formula & space group & theory & result & lab value \\
\hline
RuTaO4 & I41md & r2SCAN & density 8.54 g/cm³; energy above competing phases 33 meV/atom; cohesive energy 6.49 eV/atom; states at Fermi level 0.08 per eV per atom & - \\
LiScSn & P4/nmm & r2SCAN & density 4.42 g/cm³; energy above competing phases 65 meV/atom; cohesive energy 3.53 eV/atom; states at Fermi level 0.34 per eV per atom & - \\
GaV3O8 & Cm & r2SCAN+U & density 4.26 g/cm³; energy above competing phases 32 meV/atom & - \\
TlV$_{2}$Te$_{4}$ & C2/m & r2SCAN+rVV10 & density 6.66 g/cm³; energy above competing phases 39 meV/atom; cohesive energy 3.63 eV/atom; states at Fermi level 0.41 per eV per atom & - \\
La$_{12}$Co$_{6}$Pb & Im-3 & r2SCAN & density 6.94 g/cm³; energy above competing phases 55 meV/atom; cohesive energy 4.23 eV/atom; states at Fermi level 0.63 per eV per atom & - \\
Te$_{17}$Se$_{12}$ & P1 & r2SCAN+rVV10 & density 5.13 g/cm³; energy above competing phases 122 meV/atom; cohesive energy 2.46 eV/atom & - \\
BaDyCuTe$_{3}$ & Cmcm & HSE06 & density 6.58 g/cm³; energy above competing phases -40 meV/atom & - \\
Ti$_{2}$Si$_{2}$O$_{7}$ & C2/m & r2SCAN & density 3.61 g/cm³; energy above competing phases 39 meV/atom; cohesive energy 6.56 eV/atom & - \\
SiAs$_{4}$Se$_{8}$ & F-43m & r2SCAN+rVV10 & density 4.91 g/cm³; energy above competing phases 49 meV/atom; cohesive energy 3.15 eV/atom & - \\
Sr$_{2}$Cu$_{6}$P$_{5}$ & I4/mmm & PBEsol & density 5.93 g/cm³; energy above competing phases 3 meV/atom; states at Fermi level 0.20 per eV per atom & - \\
Zr2Ni3P4 & P-4m2 & r2SCAN & density 6.41 g/cm³; energy above competing phases 83 meV/atom; cohesive energy 5.26 eV/atom; states at Fermi level 0.24 per eV per atom & - \\
La12Co6Ag & Im-3 & r2SCAN & density 6.73 g/cm³; energy above competing phases 61 meV/atom; cohesive energy 4.15 eV/atom; states at Fermi level 0.90 per eV per atom & - \\
BaZr$_{2}$F$_{10}$ & C2/c & r2SCAN & density 4.24 g/cm³; energy above competing phases 14 meV/atom; cohesive energy 5.82 eV/atom & BaZr2F10 (β): density = 4.35 g/cm³ \\
Dy3Co3Cu & Cmcm & r2SCAN & density 9.42 g/cm³; energy above competing phases 32 meV/atom; states at Fermi level 0.35 per eV per atom & - \\
ErHf$_{2}$Sn & Cmcm & r2SCAN & density 11.48 g/cm³; energy above competing phases 254 meV/atom; states at Fermi level 0.77 per eV per atom & - \\
Al$_{2}$SiTe & I-42d & r2SCAN & density 3.29 g/cm³; energy above competing phases 37 meV/atom; cohesive energy 3.73 eV/atom & - \\